{"formula": "Au-Ag compound Au5Ag", "sg": "P-62m", "xc": "r²SCAN", "atomic volume [Å^3/atom]": 18}
{"formula": "tellurium", "sg": "P3_121", "case": "+3% shear strain between [0001] and [1-100]", "experiment": "unstrained Te (P3121): band gap = 0.33 eV", "xc": "HSE03", "calculated smallest direct gap [eV]": 0.720, "strain energy [meV/atom]": 2.619, "shearing stress [GPa]": 0.820}
{"formula": "Pt2CuB", "sg": "P-3m1", "xc": "vdW-DF-cx", "near-Fermi-level density of states (DOS, window half-width ≈ 0.2 eV) [states/eV per atom]": 0.210, "average Fermi velocity [10⁵ m/s]": 7.225}
{"formula": "HfScNO2", "sg": "I2_12_12_1", "xc": "HSE", "a [angstrom]": 5.359, "unit-cell parameter b [angstrom]": 5.671, "c-axis lattice parameter [angstrom]": 7.989, "D_calc [g/cm^3]": 7.372, "mean distance to the closest neighbouring atom [angstrom]": 2.064}
{"formula": "calcium ferrite-type strontium indate", "case": "-2% biaxial strain in the (010) plane", "xc": "r²SCAN", "minimum optical phonon frequency ω_min at the Γ point (imaginary modes negative) [1/cm]": 74.42, "ε∞ (isotropic average)": 4.173, "n_avg (long-wavelength limit, mean over directions)": 2.043}
{"formula": "gold tungsten sulfide Au2WS4", "sg": "I-42m", "xc": "r2SCAN+rVV10", "remark": "without LO-TO splitting", "top zone-centre optical mode [1/cm]": 438}
{"formula": "barium magnesium arsenide BaMg2As2", "sg": "Fddd", "case": "on the lattice of BaMg2P2", "xc": "LC-ωPBE", "calculated smallest direct gap [eV]": 5.489}
{"formula": "yttrium gold germanide YAu2Ge2", "sg": "I4/mmm", "xc": "r²SCAN", "remark": "without LO-TO splitting", "top zone-centre optical mode [1/cm]": 285}
{"formula": "molybdenum pentafluoride", "sg": "C2/c", "xc": "HISS", "calculated Eg [eV]": 3.1}
{"formula": "barium lanthanum copper oxide BaLaCuO4", "sg": "I4mm", "xc": "r²SCAN", "near-Fermi-level density of states (DOS, window half-width ≈ 0.2 eV) [states/eV per atom]": 0.269}
{"formula": "IrPS", "sg": "P2_13", "xc": "DFT-LDA", "calculated Eg [eV]": 1.8}
{"formula": "molybdenum germanide MoGe", "sg": "Cmcm", "xc": "AM05", "atomic volume [Å^3/atom]": 15}